Simulation summary

- Gd15Cu16SbO48 in Cm, (110) surface: r2SCAN meta-GGA (remark: may be polar) surface formation energy 1.4 J/m2
- GdTeI in Pmmn, #59: r2SCAN meta-GGA magnetic moment 0.0 μB/atom
- Ti3SnN2 in P63/mmc, (10-12) surface: r2SCAN meta-GGA work function φ 3.5 eV
- Ru₁₅InB₂₄ in P3m1, #156: r2SCAN meta-GGA E_f -0.2 eV atom⁻¹
- AgMg₂AlSe₄ in Pmn2₁, #31, neutral vacancy on the Se sublattice: r2SCAN meta-GGA total magnetic moment change ΔM upon vacancy formation 0.00 Bohr magnetons
- NaAg₄F₅ in I4/m, #87, H in an interstitial position: a hydrogen-like model (on r2SCAN+rVV10's band mass) (remark: a hydrogen-like estimate) distance of the deepest charge transition level from the closer band edge 0.08 eV, donor level below the CBM 0.08 eV
- Na₂CdS₂ in P3m1, #156: r2SCAN+rVV10 magnetic moment 0.0 μB/atom
- MgMnTe₂ in R3m, #160, neutral vacancy on the Te sublattice, Te-rich: r2SCAN+rVV10 formation energy 3.8 eV
- Ta4C3 in R3m: r2SCAN+rVV10 shear modulus G 177 GPa, elastic modulus (E) 444 GPa
- Ca₂InOsO₆ in P2₁/c, #14: r2SCAN meta-GGA equilibrium crystal shape (ECS) elongation 1.07, flatness of the equilibrium crystal shape 1.003, dominant facet family's share of the equilibrium crystal shape (ECS) area 21 %, average surface energy of the equilibrium crystal shape 1.39 J/m2, formation energy of a 5 nm nanoparticle -2.113 eV atom⁻¹, particle sphericity from the Wulff construction 0.95
- CuGeAsSe in Pmn21: HSE06 hybrid DFT E_f -0.2 eV atom⁻¹
- KAgHfTe₃ in P2₁/m, #11: r2SCAN+rVV10 (remark: another defect is cheaper) formation energy E_f of the most favorable swap defect between two different elements 1.73 eV
- Ag₂HgSiTeSe₃ in Cm, #8: r2SCAN+rVV10 bulk elastic modulus 39 GPa
- Bi₄GeSe₇ in P-3m1, #164: HSE06+D3 E_f -0.4 eV atom⁻¹
- MnRhAl₂ in P4/mmm, #123: r2SCAN meta-GGA bulk elastic modulus 131 GPa
- HgBeTe₂ in I-42d, #122, Hg-site Na: a hydrogen-like model (on r2SCAN+rVV10's band mass) (remark: a hydrogen-like estimate) E_A − E_V 0.02 eV, distance of the deepest charge transition level from the closer band edge 0.02 eV
- (121)-oriented PdCu₄ surface in P4₂/m, #84: r2SCAN meta-GGA surface formation energy 1.7 J/m2
- (11-20)-oriented Mg₂ZrIr₃ surface in P-3m1, #164: r2SCAN meta-GGA work function φ 4.4 eV
- Bi4MoSi5O18 in Pm: HSE06 hybrid DFT (remark: the magnetic order is undecided) magnetic moment 0.0 μB/atom
- HfTi₅C₅ in C2/m, #12: r2SCAN meta-GGA E_f -0.9 eV atom⁻¹
- Ni5GaAs2 in Immm: r2SCAN meta-GGA equilibrium crystal shape (ECS) elongation 1.03, flatness of the equilibrium crystal shape 1.009, dominant facet family's share of the equilibrium crystal shape (ECS) area 20 %, average surface energy of the equilibrium crystal shape 1.32 J/m2, formation energy of a 5 nm nanoparticle -0.142 eV atom⁻¹, particle sphericity from the Wulff construction 0.96
- Au₈In₂Al in Immm, #71: r2SCAN meta-GGA density ρ 14.89 g/cm3, energy relative to competing phases 18 meV atom⁻¹, E_coh 3.43 eV atom⁻¹, DOS(E_F) 0.27 per eV per atom
- Dy₄Se₃ in R-3m, #166: r2SCAN+rVV10 density ρ 8.40 g/cm3, energy relative to competing phases 25 meV atom⁻¹, DOS(E_F) 0.38 per eV per atom
- SrCu4Sn2 in I4/mcm: DFT (PBEsol) density ρ 7.61 g/cm3, energy relative to competing phases 25 meV atom⁻¹, DOS(E_F) 0.31 per eV per atom